Sr4Ga6O12Te (No. 217) was studied in DFT-PBEsol (remark: doubtful), where its hole eff. mass (directional harmonic avg.) equals 6.027 m_0.
Rb2NaAsBr2Cl4 (No. 139) was studied in DFT-PBEsol (remark: doubtful), where its hole eff. mass (directional harmonic avg.) equals 2.444 m_0.
MgLu2SiO6 (No. 87) was studied in WC, where its hole eff. mass (directional harmonic avg.) equals 2.093 m_0.
Within DFT-HSE06, ordered LuCl1.5I1.5 (No. 174) (remark: doubtful) is found to have a hole eff. mass (directional harmonic avg.) of 0.445 m_0.
CaO3 (No. 41) was studied in DFT-PBEsol, where its hole eff. mass (directional harmonic avg.) equals 1.928 m_0, its GH equals 26.74 GPa, its modulus of elasticity (Hill average) equals 71.96 GPa, its Poisson's ratio (Hill) equals 0.346 and its polycrystalline longitudinal elastic wave velocity vl equals 6.079 km s⁻¹.
PbCu2O2 (No. 141) was studied in DFT-PBEsol (remark: doubtful), where its hole eff. mass (directional harmonic avg.) equals 0.931 m_0.
Within LMBJ, LaYGeMoO8 (No. 82) (remark: doubtful) is found to have a hole eff. mass (directional harmonic avg.) of 2.901 m_0.
ordered K1.5Na0.5S (No. 115) was studied in DFT-r2SCAN (remark: doubtful: two programs disagree under PBEsol), where its hole eff. mass (directional harmonic avg.) equals 3.409 m_0.